the study of a defect in DD-RSH-CAM (with r²SCAN+rVV10's lattice and size correction) predicts that Cu on Cd's site in CdZn2Se3 [Cc] has a defect's acceptor level by DD-RSH-CAM, above the valence-band top of 1.58 eV and a defect's deepest level by DD-RSH-CAM, from the nearer band edge of 1.08 eV.

hybrid DFT (HSE06) gives Sc₂O₂S [P6₃/mmc] a theoretical least direct gap of 3.77 eV.

r²SCANh gives YBi₁₇In₆O₃₆ [P1] a volume of 16 Å³/atom.

DFT (r2SCAN) gives half-Heusler PrNiBi a density of 9.28 g/cm³ and an energy above competing phases of 89 meV/atom.

hybrid DFT (HSE06) gives BaMgO₂ [P3₁21] a volume of 17 Å³/atom.

r²SCAN+U predicts that Ca₃HgCo₁₆O₃₂ [P1] has an energy of formation of -1.3 eV/atom.

r²SCAN+rVV10 gives FeNbTe3 [P21/m] a barrier to sliding of 4.49 meV/Å² and a barrier to sliding, at the harder gap if there are two of 4.49 meV/Å².

DFT (r2SCAN) predicts that aluminum in an interstitial position in Ti₃ZnN [Cmcm] (remark: with one Zn atom pushed out of its site, with the framework broken) has a binding energy of one added Al atom of -2.21 eV.